Crystal & Symmetry & System & Theory & Remark & Result \\
\hline
wurtzite AlN & P63mc & Ga on Al's site next to a vacancy of Al, net spin 1 μB at charge -2 and 0 μB at charge -3, in a metastable form at charge -2 & r2SCAN meta-GGA & such values missed their lab check & emission width at 0 K (electron capture at charge -2) 0.50 eV; emission width at 0 K (hole capture at charge -3) 0.40 eV \\
silicon carbodiimide nitride & Aea2, orthorhombic & Ag(C) & r2SCAN meta-GGA & this charge state isn't settled & distance from the Ag atom to its nearest neighbour, N (charge +2) 2.09 Å; displacement of the Ag atom from the lattice site (charge +2) 1.60 Å; distance from the Ag atom to its nearest neighbour, N (charge 0) 1.95 Å; displacement of the Ag atom from the lattice site (charge 0) 1.18 Å \\
InAlP2 & P-4m2, tetragonal & Er(Al), in the growth that favours it most, with chemical potentials relative to the elements of -3.66 eV for Er and -1.49 eV for Al & r2SCAN with HSE06 band edges & the guest's 4f shell is frozen; not checked against measurements & formation energy with Fermi level at valence band top (charge 0) 1.67 eV; formation energy with Fermi level in mid gap 1.67 eV \\
Li on Ti's site in amorphous Ti38B25N37 & - & mean over sites & r2SCAN meta-GGA & not checked against measurements; a learned potential made the glass; some hops don't start from their lowest state; only 2 sites gave a value; sites were chosen for an easy hop of the host's atom & binding energy to a neighbouring Ti vacancy (positive if they attract) 0.05 eV; barrier to hop into a neighbouring Ti vacancy 0.23 eV; activation energy of the vacancy hop relative to Ti's own (barrier difference less binding) -1.15 eV \\
dissociation equilibrium [Au(C2HO4)(H2O)3]²⁺ ⇄ H⁺ + [Au(C2O4)(H2O)2]⁺ + H2O in aqueous medium & - & ligand, in any protonation state: oxalate & DLPNO-CCSD(T)/CBS//B3LYP-D4 plus ωB97M-V/SMD solvation with no outer waters and a literature proton hydration energy & the same calculation in ωB97M-V/SMD missed its lab check; the method's mean absolute error on like measurements is 4.4 log units & pKa at 25 °C -22.6 \\
hexagonal lanthanum(III) oxide & - & F(O)-Ge(La), in its lowest form at each charge & DD-r2SCAN & not checked against measurements & lowest principal value of the elastic dipole (positive if it expands the crystal) (charge +2, Fermi level at the valence band top) -9.2 eV; middle principal value of the elastic dipole (positive if it expands the crystal) (charge +2, Fermi level at the valence band top) -6.4 eV; highest principal value of the elastic dipole (positive if it expands the crystal) (charge +2, Fermi level at the valence band top) 5.4 eV \\
InP (F-43m) with Zr on 3.12% of the In sites (6.1×10²⁰ cm⁻³) & - & periodic array of neutral dopants, at the undoped r2SCAN+rVV10 lattice, site symmetry -42m, no spin-orbit coupling & LAK on r2SCAN geometries & not checked against measurements; another form is close in energy, and other methods may prefer it & mean energy of the minority-spin Zr d level in the conduction band (above the valence band edge) 2.49 eV; bottom of the minority-spin Zr d level in the conduction band (above the valence band edge) 2.16 eV; top of the minority-spin Zr d level in the conduction band (above the valence band edge) 2.91 eV; filling of the minority-spin Zr d level in the conduction band 0.0 %; share on Zr of the minority-spin Zr d level in the conduction band 44 % \\
α-quartz SiO2(0001), F coverage 9.7 nm⁻², following replacement of 1.4 O nm⁻² with 2 F per replaced O & - & reaction O(surface) + 2 HF(g) → 2 F(surface) + H2O(g), 1.44 nm² cell & rev-vdW-DF2//r2SCAN+rVV10 & not checked against measurements & mean reaction energy (from zero up to this coverage) -0.68 eV; mean reaction energy (from 0.7 per nm² up to this coverage) -0.72 eV \\
zinc-blende InAs & F-43m & Mo on In's site, charge +1, 2 unpaired electrons, no free-carrier scattering, 1e20 defects/cm³ & HSE06 (partly with r2SCAN force constants) + T-matrix and Boltzmann transport & the same calculation in r2SCAN missed its lab check on dopants that give free carriers; the defect's scattering is probably a little low; leaves out scattering by the defect's spin or reorientation & lattice thermal conductivity at 200 K 30.6 W/(m K); lattice thermal conductivity at 400 K 15.5 W/(m K); lattice thermal conductivity at 600 K 10.0 W/(m K) \\
free-standing fluorite-type CeO2 (Fm-3m) nanosheet with (100) faces and 6 cation layers & - & with 1 × (O replaced by 2 Cl) on each face per 29 Å² cell & HSE06 on r2SCAN+rVV10 geometries & not checked against measurements & surface energy (mean of both faces, relative to the crystal and free HCl and H2O at 0 K) 0.52 J/m²; energy relative to the bulk cubic (fluorite, Fm-3m) phase and free HCl and H2O at 0 K 158.6 meV per cation; energy change from the bare film (per O replaced by 2 Cl, taking up HCl and giving off H2O, negative if favorable) -1.866 eV; magnitude of the difference between its faces' vacuum levels 0.00 eV; change in ionisation energy from the bare film (from the bulk band edge, mean of both faces) 1.56 eV \\
reaction Ir(CH2CHCHCH2)(Cp)* + O* → Ir(CH2CHCCH2)(Cp)* + OH* on Ir(111) precovered with 7.4 O per nm² & - & 1.61 nm² cell & RPBE//rev-vdW-DF2 & the barrier may be too high, as the path starts above the reactants' lowest state; a lower path, on which other bonds change too, may exist; the clean surface's cell may differ in width; the clean surface's value is doubtful & energy of the transition state less that on the clean surface, both relative to the gas 1.98 eV \\
W(NtBu)2(NMe2)2 adsorbed on bare wurtzite ZnO(10-10) & - & coverage 0.54 per nm², intact & r2SCAN+rVV10 & - & shortest bond from adsorbate W to surface O 2.11 Å; shortest bond from adsorbate N to surface Zn 1.99 Å; largest change in W-N bond length on adsorption 0.235 Å; largest change in C-N bond length on adsorption 0.030 Å \\
amorphous In-Ga-Zn oxide (In:Ga:Zn = 2:1:3) & - & In atom (with a share of the trapped electrons; neighbours O at 2.12, 2.28, 2.34, 2.38 and 2.43 Å; nearest metal Zn at 2.77 Å; 2.74 Å from the defect) at interstitial H (charge -1; as a hydroxyl; nearest metals Zn at 2.5 Å, In at 2.5 Å, Zn at 2.5 Å, Zn at 2.6 Å and In at 2.7 Å) & r2SCAN meta-GGA & a learned potential made the glass; it may ionize in a larger cell; metals trap two of the electrons, and in HSE06 such forms are almost never as stable as charge +1 & gain of s electrons in the atom's sphere (relative to the same atom without the defect) 0.13 \\
H-terminated Si(111) (one H per surface Si atom) & - & etch step (*Si)GeH2Cl + H2O(g) → *SiH + GeH2Cl(OH)(g) (H2O breaking the last Ge-Si back bond), 1.15 nm² cell & r2SCAN+rVV10 & - & length of the new Si-H bond in the product 1.50 Å \\
β-Ga2O3:Re (C2/m) with [Re] = 3.2×10²¹ cm⁻³ (8.33% of the Ga sites) & - & periodic array of neutral dopants, site beside 6 O, at the undoped r2SCAN lattice, no spin-orbit coupling & HSE06 on r2SCAN geometries & not checked against measurements & mean energy of the minority-spin Re d level in the conduction band (above the valence band edge) 6.48 eV; bottom of the minority-spin Re d level in the conduction band (above the valence band edge) 6.17 eV; top of the minority-spin Re d level in the conduction band (above the valence band edge) 6.72 eV; filling of the minority-spin Re d level in the conduction band 0.0 %; share on Re of the minority-spin Re d level in the conduction band 74 % \\
TaOBrI monolayer adopting the NbOI2 structure, bridging Br and I alternating, metals dimerized across Br & - & relaxed from a polar start & r2SCAN+rVV10 & this method missed its lab check; it has no polar well & polar displacement of the metals along the metal-oxygen chain axis 0.000 Å \\